Computed values

- HfZr2O6 (I41/amd): r²SCAN formation energy per atom -3.7 eV atom⁻¹
- vanadium monohydride (VH) (#119): r²SCAN volume 8 Å³/atom
- BaOs2O6 (Fm-3m): r²SCAN ρ 8.65 g/cc, signed distance to the hull of all other phases (positive above) 139 meV per atom, cohesive energy per atom 5.49 eV atom⁻¹
- KNaRu2O6 (P4/mmm): r²SCAN volume 11 Å³/atom
- Sr$_{2}$Hf$_{7}$O$_{16}$ (#148): HSE06 calculated minimum direct energy gap 6.36 eV, calculated E$_{g}$ (with SOC) 6.15 eV, ρ 8.92 g/cc, signed distance to the hull of all other phases (positive above) -1 meV per atom
- Cu$_{4}$WO$_{5}$ (#132): r²SCAN volume 13 Å³/atom
- Ba$_{3}$SrO$_{3}$ (#59): r²SCAN volume 27 Å³/atom
- NaMn$_{2}$P$_{2}$ (#164): r²SCAN formation energy per atom -0.6 eV atom⁻¹
- Sc$_{3}$Ge (#194): r²SCAN bulk modulus B 76 GPa
- Hf$_{3}$Ta$_{2}$InGaSi (#11): r²SCAN volume 19 Å³/atom
- MnGa (P21), (010) surface: r²SCAN surface energy 1.1 J/m^2
- ZrNb3Fe8 (P3m1): r²SCAN bulk modulus B 161 GPa